Calculated properties

ZrSnO4 [Cmmm] (at 4 GPa) was studied in G0W0+BSE, where its refractive index n at 589 nm with electron-hole interaction equals 2.072.
Within HSE06+BSE, MgZn5O6 [P-3m1] (-0.5% uniaxial strain along [0001]) is found to have a refractive index n at 589 nm with electron-hole interaction of 2.096.
cotunnite HfO2 [Pnma] (-3% uniaxial strain along [010], other dimensions held) was studied in HSE06+BSE, where its refractive index n at 589 nm with electron-hole interaction equals 2.344. In the lab, unstrained HfO2 (phase not stated) shows a refractive index of 1.95 (infrared).
lanthanum lutetium yttrium oxide (LaLuY2O6) [#6] was studied in HSE06+BSE, where its refractive index n at 589 nm with electron-hole interaction equals 2.148.
Al2ZnSiN4 [#121] was studied in G0W0+BSE, where its refractive index n at 589 nm with electron-hole interaction equals 2.135.
ordered Rb0.5Na0.5HCl2 [#97] was studied in HSE06+BSE, where its refractive index n at 589 nm with electron-hole interaction equals 1.811.
AgAlSiSe4 [I-4] (-1% uniaxial strain along [001]) was studied in HSE06+BSE, where its refractive index n at 589 nm with electron-hole interaction equals 2.834.
magnesium lutetium hafnium oxide (MgLu2HfO6) [#148] was studied in HSE06+BSE, where its refractive index n at 589 nm with electron-hole interaction equals 2.064.
ordered Sc0.25Al0.75N [#38] ([010] axis strained uniaxially by -1.6%) was studied in HSE06+BSE, where its refractive index n at 589 nm with electron-hole interaction equals 2.392.
Within HSE06+BSE, Al2GaBN4 [#121] (biaxial ε∥ = -3%, (001) plane) is found to have a refractive index n at 589 nm with electron-hole interaction of 2.275.
Within HSE06+BSE, calcium zinc oxide (Ca3ZnO4) [#65] ([001] axis strained uniaxially by -2.4%) is found to have a refractive index n at 589 nm with electron-hole interaction of 2.095.
BiPbO2F [#11] was studied in HSE06+BSE, where its refractive index n at 589 nm with electron-hole interaction equals 2.422.
Within HSE06+BSE, GaAl3N4 [P3m1] (+1.5% uniaxial strain along [0001]) is found to have a refractive index n at 589 nm with electron-hole interaction of 2.239.
CsBaCl3 [P4/mbm] was studied in HSE06+BSE, where its refractive index n at 589 nm with electron-hole interaction equals 1.759.
BeGeN2 [#122] was studied in HSE06+BSE, where its refractive index n at 589 nm with electron-hole interaction equals 2.332.
Within HSE06+BSE, AlB2N3 [Imm2] (at 10 GPa) is found to have a refractive index n at 589 nm with electron-hole interaction of 2.172.